Simulation summary

Formula; Symmetry; System; Theory; Computed band gap [eV]; expt.
barium thallium oxide BaTl2O4; Cmcm, #63; +0.5% uniaxial strain along [001]; r²SCAN; 0.24; -
BaGeAs2O8; C2/m, #12; +1.6% biaxial strain in the (001) plane, other dimensions held; HSE12; 5.32; -
intermetallic Sr2AgGa; R3m, #160; -; MS-B86bl; 0.00; -
CCl3F3Si; C2/m, #12; -; HSE06+D3; 7.87; -
GeNS3; R-3; -; rev-vdW-DF2; 0.00; -
ordered Hg0.25Cd0.75S; R3m, #160; on the lattice of HgZn3S4; AM05; 1.10; -
C14H10N4Se4; P-1; at 1 GPa; rVV10; 0.00; -
beta-cristobalite SiO2; I-42d, #122; -2.4% biaxial strain in the (100) plane; LDA; 6.32; unstrained SiO2 (amorphous): band gap = 8.9 eV (approximate)